Computed values

Q: What does DFT-r2SCAN give for Pd8Ga2S (space group C2/m)?
A: The average Pd Bader charge is -0.13 e, the average Ga Bader charge is 0.69 e and the average S Bader charge is -0.37 e.

Task: estimate the r2SCAN+U result for HgNiCoF6 (space group P-31c).
Answer: average Hg Bader charge 1.39 e, average Ni Bader charge 1.50 e, average Co Bader charge 1.55 e and average F Bader charge -0.74 e

Q: What does r2SCAN+U give for Ba2ScPuO6 (space group Fm-3m)?
A: The average Ba Bader charge is 1.58 e, the average Sc Bader charge is 2.10 e, the average Pu Bader charge is 2.56 e and the average O Bader charge is -1.30 e.

Task: estimate the DFT-r2SCAN result for YbHg2 (space group P6/mmm).
Answer: average Yb Bader charge 1.40 e and average Hg Bader charge -0.70 e

Q: What does DFT-r2SCAN give for KBS2 (space group R-3c)?
A: The average K Bader charge is 0.84 e, the average B Bader charge is 1.77 e and the average S Bader charge is -1.31 e.

Task: estimate the DFT-r2SCAN result for LaGdO2Te (space group I4mm).
Answer: average La Bader charge 2.00 e, average Gd Bader charge 2.05 e, average O Bader charge -1.36 e and average Te Bader charge -1.32 e

Q: What does r2SCAN+rVV10 give for Rb2U2HfTe6 (space group C2/m)?
A: The average Rb Bader charge is 0.79 e, the average U Bader charge is 1.70 e, the average Hf Bader charge is 1.86 e and the average Te Bader charge is -1.14 e.

Q: What does DFT-r2SCAN give for Li5Tl2 (space group R-3m)?
A: The average Li Bader charge is 0.85 e and the average Tl Bader charge is -2.12 e.

Q: What does r2SCAN+U give for CoGeO3 (space group R-3)?
A: The average Co Bader charge is 1.42 e, the average Ge Bader charge is 2.52 e and the average O Bader charge is -1.31 e.

Task: estimate the DFT-r2SCAN result for YRhGe2 (space group R-3m).
Answer: average Y Bader charge 1.69 e, average Rh Bader charge -0.85 e and average Ge Bader charge -0.42 e

Q: What does DFT-r2SCAN give for Zr2TaPd9 (space group P4/mmm)?
A: The average Zr Bader charge is 1.80 e, the average Ta Bader charge is 1.52 e and the average Pd Bader charge is -0.57 e.

Task: estimate the r2SCAN+U result for Ca3Mg2Fe(CO3)6 (space group P-1).
Answer: average Ca Bader charge 1.67 e, average Mg Bader charge 1.78 e, average Fe Bader charge 1.56 e, average C Bader charge 2.38 e and average O Bader charge -1.36 e

Task: estimate the DFT-r2SCAN result for MgIn5S8 (space group F-43m).
Answer: average Mg Bader charge 1.68 e, average In Bader charge 1.38 e and average S Bader charge -1.07 e

Q: What does DFT-r2SCAN give for Sc6IrP2 (space group P-62m)?
A: The average Sc Bader charge is 1.37 e, the average Ir Bader charge is -3.71 e and the average P Bader charge is -2.26 e.

Task: estimate the DFT-r2SCAN result for BaPt2Au (space group R-3m).
Answer: average Ba Bader charge 1.39 e, average Pt Bader charge -0.53 e and average Au Bader charge -0.33 e

Task: estimate the DFT-r2SCAN result for HfPd (space group Pm-3m).
Answer: average Hf Bader charge 1.59 e and average Pd Bader charge -1.59 e

Q: What does DFT-r2SCAN give for Cs2MoIO4F5 (space group Cmc21)?
A: The average Cs Bader charge is 0.94 e, the average Mo Bader charge is 2.90 e, the average I Bader charge is 2.88 e, the average O Bader charge is -1.01 e and the average F Bader charge is -0.73 e.

Task: estimate the DFT-r2SCAN result for BaC8 (space group P6/mmm).
Answer: average Ba Bader charge 1.22 e and average C Bader charge -0.15 e

Q: What does DFT-r2SCAN give for Hf2GaAl6 (space group C2/m)?
A: The average Hf Bader charge is 0.86 e, the average Ga Bader charge is -0.95 e and the average Al Bader charge is -0.13 e.

Q: What does r2SCAN+U give for Rb2Cu3PdF12 (space group R-3m)?
A: The average Rb Bader charge is 0.94 e, the average Cu Bader charge is 1.46 e, the average Pd Bader charge is 1.87 e and the average F Bader charge is -0.68 e.

Q: What does DFT-r2SCAN give for PaPdCu4 (space group F-43m)?
A: The average Pa Bader charge is 1.62 e, the average Pd Bader charge is -0.67 e and the average Cu Bader charge is -0.24 e.

Task: estimate the DFT-r2SCAN result for Cr5Si3 (space group I4/mcm).
Answer: average Cr Bader charge 0.49 e and average Si Bader charge -0.82 e

Task: estimate the r2SCAN+U result for Pu2HBr3 (space group C2/m).
Answer: average Pu Bader charge 1.45 e, average H Bader charge -0.74 e and average Br Bader charge -0.72 e

Task: estimate the DFT-r2SCAN result for CaPd6Bi2 (space group P-3m1).
Answer: average Ca Bader charge 1.39 e, average Pd Bader charge -0.33 e and average Bi Bader charge 0.30 e

Task: estimate the r2SCAN+rVV10 result for C12H15ClO3 (space group P-1).
Answer: average C Bader charge 0.21 e, average H Bader charge 0.09 e, average O Bader charge -1.19 e and average Cl Bader charge -0.32 e

Q: What does r2SCAN+rVV10 give for Sr3Pd2Bi4 (space group C2/m)?
A: The average Sr Bader charge is 1.41 e, the average Pd Bader charge is -0.83 e and the average Bi Bader charge is -0.65 e.

Task: estimate the r2SCAN+rVV10 result for ordered Sr0.5Ca0.5Te (space group P4/mmm).
Answer: average Sr Bader charge 1.46 e, average Ca Bader charge 1.50 e and average Te Bader charge -1.48 e

Task: estimate the r2SCAN+rVV10 result for SrLa2As2 (space group P4/mbm).
Answer: average Sr Bader charge 0.90 e, average La Bader charge 1.33 e and average As Bader charge -1.78 e

Task: estimate the DFT-r2SCAN result for Ca2Cu3Si (space group R-3m).
Answer: average Ca Bader charge 1.29 e, average Cu Bader charge -0.60 e and average Si Bader charge -0.78 e

Task: estimate the r2SCAN+rVV10 result for NaBiIn2Br6 (space group P21/c).
Answer: average Na Bader charge 0.88 e, average Bi Bader charge 1.53 e, average In Bader charge 0.75 e and average Br Bader charge -0.65 e

Q: What does r2SCAN+rVV10 give for Ca11ZnSb9 (space group Iba2)?
A: The average Ca Bader charge is 1.39 e, the average Zn Bader charge is 0.09 e and the average Sb Bader charge is -1.70 e.

Q: What does DFT-r2SCAN give for LaAl3Si2 (space group P6/mmm)?
A: The average La Bader charge is 1.37 e, the average Al Bader charge is 1.07 e and the average Si Bader charge is -2.28 e.